[r2SCAN+rVV10] polar orthorhombic (Pca21) ZrO2 with Ba on 3.12% of the cation sites and compensating vacancies on 1.56% of the O sites, (111) film at 0% biaxial strain, one quasi-random Zr31BaO63 cell: density ρ = 6.029 g/cm³, effective frequency of the polar phonons = 300 1/cm
[r2SCAN+rVV10] monoclinic P21/c Hf0.5Zr0.5O2 with 6.25% cation-site Gd doping and 1.56% of O sites vacant for charge compensation, epitaxial constraint: polar phase (001), biaxial strain -1%, orientation of lowest energy for this phase, 1 SQS, Hf15Zr15Gd2O63: density ρ = 8.063 g/cm³, effective frequency of the polar phonons = 354 1/cm
[r2SCAN+rVV10] amorphous form of HfO2 (remark: a learned potential made the glass): density (ρ) = 9.71 g/cm³
[r2SCAN+rVV10] polar o-ZrO2 with 6.25% of the cations replaced by La and 1.56% of the O sites left vacant as compensation, (001) film, equibiaxial strain -2%, one SQS realization, cell contents Zr30La2O63: density ρ = 6.201 g/cm³, effective frequency of the polar phonons = 297 1/cm
[r2SCAN+rVV10] magnesium- and tantalum-codoped wurtzite AlN, with 25% and 12.5% of cation sites occupied, respectively, (0001) film, equibiaxial strain +1%, one SQS realization, cell contents Al30Mg12Ta6N48: density ρ = 4.327 g/cm³, effective polar phonon frequency (⊥ c) = 600 1/cm, effective polar phonon frequency for E ∥ c = 520 1/cm
[PBEsol on rescaled r2SCAN cells] amorphous Cu50Zr50, without spin (remark: not checked against measurements; a learned potential made the glass): density (ρ) = 7.59 g/cm³
[r2SCAN+rVV10] Hf0.5Zr0.5O2 in the polar orthorhombic Pca2_1 structure with Gd replacing 6.25% and Ce replacing 3.12% of the cations, charge-balanced by vacancies on 1.56% of the O sites, stress-free, Zr15Hf14Gd2CeO63 SQS supercell, one configuration: density ρ = 8.093 g/cm³, effective frequency of the polar phonons = 296 1/cm
[PBEsol] ruthenium aluminide (space group No. 221), random substitution of ruthenium by chlorine, Ru-site fraction 6%, overall site fraction 2.8/100: density ρ = 7.70 g/cm³, volume change relative to the perfect crystal with the same number of lattice sites (uncertainty at least 0.5 percentage points) = 1.6 %
[r2SCAN+rVV10] monoclinic (P21/c) ZrO2 with Si on 6.25% of the cation sites, clamped to the polar phase's (001) plane at -1% biaxial strain, in its own lowest orientation, one quasi-random Zr30Si2O64 cell (remark: the monoclinic phase is strongly distorted): density ρ = 5.678 g/cm³, effective frequency of the polar phonons = 354 1/cm
[PBEsol] cobalt (space group No. 194), H atoms randomly occupying interstitial sites, 12.0 for every 100 sites of the host lattice, starting from ferromagnetic order: density ρ = 9.32 g/cm³, volume change relative to the perfect crystal with the same number of lattice sites (uncertainty at least 0.5 percentage points) = 2.2 %
[r2SCAN+rVV10] polar orthorhombic ZrO2 (space group Pca2_1) with 6.25% of the cations replaced by Sc and 3.12% of the anions replaced by F, stress-free, Zr30Sc2O62F2 SQS supercell, one configuration: density ρ = 5.908 g/cm³, effective frequency of the polar phonons = 309 1/cm
[rev-vdW-DF2] solid In(CH2SiMe3)3 (CH2SiMe3 has SMILES C[Si](C)(C)[CH2-]), molecular crystal, space group P-1, Z = 2 in the primitive cell: mass density = 1.351 g/cm³, wavenumber of the softest optical mode at Γ = 38 1/cm